Calculated properties

With ωB97X-D3(BJ), we obtain for the reaction of GeCl3F with HF to form GeCl2F2 and HCl in the gas phase an interatomic distance R(Ge-F) of the newly created bond in the first product of 1.71 Å, a Mayer's bond order for the new germanium-fluorine bond in the first-listed product of 1.04, a Hirshfeld partial charge on the Ge atom of the first product of 0.58 e, a length of the newly formed H–Cl bond in the second product of 1.28 Å and a Mayer bond order of the second product's new hydrogen–chlorine bond of 0.99.
With ωB97X-D3(BJ), we obtain for the reaction of GeH3F with HF to form GeH2F2 and H2 in the gas phase an interatomic distance R(Ge-F) of the newly created bond in the first product of 1.73 Å, a Mayer's bond order for the new germanium-fluorine bond in the first-listed product of 0.97, a Hirshfeld partial charge on the Ge atom of the first product of 0.55 e, a length of the new H-H bond in the second product of 0.76 Å and a Mayer BO (new H-H bond, product 2) of 1.00.